Relaxed structures from a DFT study of these cases:
- bis(cyclopentadienyl)cobalt adsorbed on a full inhibitor layer of acetic acid (bound by AcOH → C2H3O2* + ½ H2; 6.8 per nm²) on bare Co(0001)
- the reaction CoCp2 → C10H9Co* + H* (by C-H scission; CoCp2 = bis(cyclopentadienyl)cobalt) at a full inhibitor layer of acetic acid (bound by AcOH → C2H3O2* + ½ H2; 6.8 per nm²) on bare Co(0001)
- the reaction [C2H3O2]* + CoCp2 → C5H5* + [C2H3O2]Co(C5H5)* (CoCp2 = bis(cyclopentadienyl)cobalt) at a full inhibitor layer of acetic acid (bound by AcOH → C2H3O2* + ½ H2; 6.8 per nm²) on bare Co(0001)
- the reaction CoCp2 → Co(C5H5)* + C5H5* (CoCp2 = bis(cyclopentadienyl)cobalt) at a full inhibitor layer of acetic acid (bound by AcOH → C2H3O2* + ½ H2; 6.8 per nm²) on bare Co(0001)
- bis(cyclopentadienyl)cobalt adsorbed on a full inhibitor layer of acetic acid (bound by AcOH → C2H3O2* + ½ H2; 6.8 per nm²), less one molecule per cell, on bare Co(0001)
- the reaction [C2H3O2]* + CoCp2 → C5H5* + [C2H3O2]Co(C5H5)* (CoCp2 = bis(cyclopentadienyl)cobalt) at a full inhibitor layer of acetic acid (bound by AcOH → C2H3O2* + ½ H2; 6.8 per nm²), less one molecule per cell, on bare Co(0001)
- the reaction CoCp2 → C10H9Co* + H* (by C-H scission; CoCp2 = bis(cyclopentadienyl)cobalt) at a full inhibitor layer of acetic acid (bound by AcOH → C2H3O2* + ½ H2; 6.8 per nm²), less one molecule per cell, on bare Co(0001)
- the reaction CoCp2 → Co(C5H5)* + C5H5* (CoCp2 = bis(cyclopentadienyl)cobalt) at a full inhibitor layer of acetic acid (bound by AcOH → C2H3O2* + ½ H2; 6.8 per nm²), less one molecule per cell, on bare Co(0001)

They can include metastable forms and reference structures, such as a clean host or a free molecule. Learned potentials proposed many of the starting structures, and made any amorphous part.

A slab (C28Co113H37O18, net moment 204.4 μB), relaxed in r2SCAN+rVV10 with the first 56 atoms held:
196
Lattice="13.0347 0 0 -6.5174 11.2884 0 0 0 30" pbc="T T F"
Co 3.724 0.537 6
Co 10.242 0.537 6
Co -0.466 1.344 6
Co 6.052 1.344 6
Co 1.862 2.15 6
Co 8.38 2.15 6
Co 4.19 2.957 6
Co 10.707 2.957 6
Co 0 3.763 6
Co 6.517 3.763 6
Co 2.328 4.569 6
Co 8.845 4.569 6
Co -1.862 5.375 6
Co 4.655 5.375 6
Co 0.465 6.182 6
Co 6.983 6.182 6
Co -3.724 6.988 6
Co 2.793 6.988 6
Co -1.397 7.794 6
Co 5.121 7.794 6
Co 0.931 8.601 6
Co 7.448 8.601 6
Co -3.259 9.407 6
Co 3.259 9.407 6
Co -0.931 10.213 6
Co 5.586 10.213 6
Co -5.121 11.02 6
Co 1.397 11.02 6
Co 5.121 0.269 8.001
Co 11.638 0.269 8.001
Co 0.931 1.075 8.001
Co 7.448 1.075 8.001
Co 3.259 1.881 8.001
Co 9.776 1.881 8.001
Co -0.931 2.688 8.001
Co 5.586 2.688 8.001
Co 1.397 3.494 8.001
Co 7.914 3.494 8.001
Co 3.724 4.3 8.001
Co 10.242 4.3 8.001
Co -0.465 5.107 8.001
Co 6.052 5.107 8.001
Co 1.862 5.913 8.001
Co 8.38 5.913 8.001
Co -2.328 6.719 8.001
Co 4.19 6.719 8.001
Co 0 7.526 8.001
Co 6.517 7.526 8.001
Co -4.19 8.332 8.001
Co 2.328 8.332 8.001
Co -1.862 9.138 8.001
Co 4.655 9.138 8.001
Co 0.466 9.945 8.001
Co 6.983 9.945 8.001
Co -3.724 10.751 8.001
Co 2.793 10.751 8.001
Co 10.261 0.567 10.03
Co -0.459 1.381 10.032
Co 1.882 2.174 10.015
Co 2.352 4.599 10.045
Co 2.787 6.988 10.031
Co 5.14 7.813 10.02
Co 0.946 8.59 10.04
Co 7.474 8.613 10.03
Co 3.287 9.403 10.015
Co 1.388 11.036 10.038
Co 3.743 0.543 10.064
Co 6.066 1.355 10.102
Co 8.383 2.153 10.12
Co 4.215 2.984 10.075
Co 10.697 2.972 10.099
Co -0.019 3.783 10.054
Co 6.528 3.764 10.101
Co 8.85 4.567 10.11
Co -1.869 5.37 10.097
Co 4.678 5.369 10.07
Co 0.459 6.172 10.092
Co 6.995 6.164 10.073
Co -3.719 6.98 10.08
Co -1.378 7.785 10.08
Co -3.248 9.426 10.074
Co -0.931 10.215 10.051
Co 5.602 10.208 10.07
Co -5.099 11.025 10.067
Co 11.703 0.288 11.946
Co 0.975 1.13 11.933
Co 1.41 3.566 11.89
Co 4.198 6.768 11.899
Co 6.51 7.553 11.914
Co 0.453 9.903 11.94
Co 2.834 10.732 11.862
Co 5.128 0.21 12.017
Co 3.274 1.898 11.962
Co -0.905 2.683 12.008
Co 3.692 4.341 12.03
Co 8.358 5.927 12.043
Co 1.864 5.99 12.043
Co -2.327 6.731 12.015
Co 0.029 7.54 12.034
Co -4.202 8.335 12.01
Co 2.389 8.389 11.962
Co -1.906 9.108 12.01
Co 4.679 9.151 12.02
Co 6.999 10.025 12.043
Co -3.72 10.773 12.032
Co 7.501 1 12.061
Co 9.825 1.808 12.062
Co 5.566 2.636 12.072
Co 7.873 3.478 12.066
Co 10.205 4.291 12.093
Co -0.471 5.086 12.075
Co 6.009 5.138 12.066
O 2.091 1.845 13.615
O 7.514 8.322 13.635
O -2.43 8.031 13.72
O 6.209 11.048 13.699
O 5.173 0.183 13.973
O 7.796 0.595 14.019
O 9.921 1.275 14.022
O 5.425 2.397 14.031
O -0.685 2.542 13.981
O 7.919 3.47 14.023
O 3.648 4.405 14.008
O -0.375 4.744 14.029
O 5.662 5.372 14.024
C 2.711 7.498 13.976
C 0.701 8.684 13.975
C 2.144 8.82 13.955
O -4.039 10.977 14.047
O 10.024 4.208 14.067
O 8.248 6.268 14.065
C 1.638 6.554 14.095
C 0.407 7.294 14.105
O 4.864 9.324 14.078
H 3.746 7.295 14.228
H 0.022 9.495 14.24
H 2.675 9.704 14.257
C 2.227 0.841 14.429
H -0.513 6.855 14.425
C 7.703 7.317 14.436
H 1.75 5.548 14.468
C 5.566 10.266 14.49
C 8.894 0.818 14.596
C 5.36 1.268 14.585
C -0.526 3.627 14.592
C 8.955 3.838 14.628
C 4.664 4.856 14.602
C -2.422 8.117 14.997
H -2.409 5.97 15.21
O -2.405 9.233 15.576
C -2.397 6.868 15.824
C 7.23 7.492 15.842
H 6.186 7.806 15.813
C 2.033 1.175 15.869
H 0.966 1.324 16.03
C 5.705 10.539 15.953
H 11.97 0.297 16.13
C 9.008 0.453 16.056
C 5.501 1.228 16.081
H 2.528 2.121 16.089
C -0.459 3.624 16.096
C 8.911 3.848 16.132
C 4.678 4.834 16.106
H 2.796 10.695 16.13
H 6.749 10.394 16.239
H 7.808 8.283 16.332
H 5.654 0.205 16.429
H 6.339 1.861 16.371
H 0.58 3.765 16.404
H 5.635 4.439 16.449
H 7.319 6.561 16.395
H 2.398 0.378 16.522
H 9.76 1.063 16.55
H -0.829 2.685 16.506
H 8.075 3.254 16.496
H 3.858 4.233 16.493
H -1.034 4.46 16.489
H 8.777 4.879 16.463
H 4.58 5.854 16.484
H -3.247 6.884 16.508
H -1.502 6.906 16.452
H 5.066 9.887 16.543
H 8.048 0.546 16.555
H 4.609 1.635 16.558
H 9.847 3.483 16.55
Co -2.723 9.726 17.35
H -5.206 10.175 18.735
H -4.201 7.684 18.893
C -4.167 9.919 18.886
C -3.637 8.601 18.984
H 3.342 0.631 19.096
C -3.093 10.843 19.071
C -2.241 8.704 19.215
H -1.553 7.878 19.319
C -1.9 10.083 19.264
H -0.913 10.485 19.437

A slab (C18Co112H27O18, net moment 202.6 μB), relaxed in r2SCAN+rVV10 with the first 56 atoms held:
175
Lattice="13.0347 0 0 -6.5174 11.2884 0 0 0 25" pbc="T T F"
Co 3.724 0.537 6
Co 10.242 0.537 6
Co -0.466 1.344 6
Co 6.052 1.344 6
Co 1.862 2.15 6
Co 8.38 2.15 6
Co 4.19 2.957 6
Co 10.707 2.957 6
Co 0 3.763 6
Co 6.517 3.763 6
Co 2.328 4.569 6
Co 8.845 4.569 6
Co -1.862 5.375 6
Co 4.655 5.375 6
Co 0.465 6.182 6
Co 6.983 6.182 6
Co -3.724 6.988 6
Co 2.793 6.988 6
Co -1.397 7.794 6
Co 5.121 7.794 6
Co 0.931 8.601 6
Co 7.448 8.601 6
Co -3.259 9.407 6
Co 3.259 9.407 6
Co -0.931 10.213 6
Co 5.586 10.213 6
Co -5.121 11.02 6
Co 1.397 11.02 6
Co 5.121 0.269 8.001
Co 11.638 0.269 8.001
Co 0.931 1.075 8.001
Co 7.448 1.075 8.001
Co 3.259 1.881 8.001
Co 9.776 1.881 8.001
Co -0.931 2.688 8.001
Co 5.586 2.688 8.001
Co 1.397 3.494 8.001
Co 7.914 3.494 8.001
Co 3.724 4.3 8.001
Co 10.242 4.3 8.001
Co -0.465 5.107 8.001
Co 6.052 5.107 8.001
Co 1.862 5.913 8.001
Co 8.38 5.913 8.001
Co -2.328 6.719 8.001
Co 4.19 6.719 8.001
Co 0 7.526 8.001
Co 6.517 7.526 8.001
Co -4.19 8.332 8.001
Co 2.328 8.332 8.001
Co -1.862 9.138 8.001
Co 4.655 9.138 8.001
Co 0.466 9.945 8.001
Co 6.983 9.945 8.001
Co -3.724 10.751 8.001
Co 2.793 10.751 8.001
Co 10.266 0.568 10.043
Co -0.464 1.369 10.042
Co 1.882 2.177 10.039
Co 0.468 6.182 10.024
Co 2.809 6.99 10.011
Co -1.388 7.801 10.038
Co 5.144 7.815 10.038
Co 0.948 8.621 9.999
Co 3.297 9.415 10.025
Co -0.933 10.236 10.035
Co 1.404 11.049 10.027
Co 3.745 0.545 10.062
Co 6.068 1.361 10.1
Co 8.392 2.169 10.114
Co 4.228 2.981 10.067
Co 10.709 2.978 10.092
Co 0.005 3.761 10.099
Co 6.543 3.768 10.115
Co 2.345 4.56 10.07
Co 8.857 4.574 10.113
Co -1.862 5.377 10.057
Co 4.684 5.366 10.061
Co 7 6.169 10.076
Co -3.724 6.994 10.106
Co 7.485 8.616 10.058
Co -3.257 9.423 10.095
Co 5.598 10.196 10.106
Co -5.114 11.017 10.062
Co 0.971 1.125 11.913
Co 1.887 5.977 11.92
Co 4.194 6.75 11.911
Co 0.051 7.556 11.904
Co 6.516 7.562 11.928
Co 2.325 8.337 11.913
Co 0.48 9.929 11.911
Co 2.81 10.727 11.878
Co 5.129 0.225 12.043
Co 11.696 0.278 11.985
Co 7.5 1.02 12.032
Co 3.268 1.896 11.958
Co -0.93 2.669 12.032
Co 3.706 4.334 12.013
Co -0.43 5.173 11.997
Co 8.365 5.926 12.048
Co -2.274 6.743 11.997
Co -1.832 9.128 11.977
Co -3.731 10.774 12.014
Co 9.827 1.82 12.055
Co 5.591 2.658 12.066
Co 7.931 3.49 12.102
Co 1.397 3.597 12.097
Co 10.277 4.335 12.061
Co 6.017 5.142 12.064
Co -4.15 8.332 12.138
Co 4.591 9.114 12.077
Co 6.982 10.012 12.089
O -2.565 8.131 13.54
O 2.066 1.771 13.638
O 0.496 4.544 13.736
O 7.392 8.272 13.676
O 6.103 10.964 13.745
O 7.814 0.506 13.94
O 5.142 0.262 14.02
O 9.922 1.245 14.014
O 5.495 2.467 14.019
O 10.196 4.369 14.016
O 3.577 4.485 13.981
O 5.617 5.402 14.006
O 8.251 6.259 14.048
O -4.009 10.906 14.036
O -0.687 2.681 14.054
O 8.132 3.501 14.062
O 4.633 9.325 14.11
C 2.235 0.758 14.437
C 8.907 0.711 14.541
C -0.113 3.686 14.497
C 7.66 7.266 14.462
H -0.174 7.538 14.478
C 5.421 10.197 14.526
C 5.38 1.355 14.602
C 9.165 3.957 14.621
C 4.589 4.942 14.579
H -0.395 9.273 14.746
C -2.203 8.162 14.837
C -0.723 8.28 15.07
O -3.017 8.109 15.729
H 6.106 7.563 15.843
C 2.065 1.055 15.89
C 7.178 7.365 15.867
H 2.836 10.466 15.911
C 9.002 0.211 15.956
C -0.092 3.996 15.959
C 5.639 10.415 15.989
H 1.001 1.219 16.072
C 5.54 1.36 16.097
H 2.578 1.986 16.131
C 9.201 4.009 16.121
H -0.715 4.88 16.117
C 4.555 4.983 16.082
H -0.506 8.145 16.128
H 11.94 0.172 16.216
H 6.693 10.239 16.207
H 6.511 1.801 16.329
H 0.923 4.244 16.268
H 8.024 0.208 16.429
H 9.498 5.012 16.433
H 4.369 6.009 16.407
H 7.38 6.439 16.397
H 7.69 8.19 16.358
H 2.428 0.233 16.503
H 5.467 0.354 16.505
H 9.712 0.796 16.536
H -0.488 3.168 16.542
H 9.957 3.308 16.483
H 8.231 3.754 16.543
H 3.757 4.349 16.462
H 5.519 4.671 16.481
H 4.785 2.001 16.553
H 5.019 9.757 16.592
